DFT results

Within PBEsol, Ba3Ti2MnO9 (P-3m1, No. 164) is found to have a net magnetization of 0.20 Bohr magnetons per atom.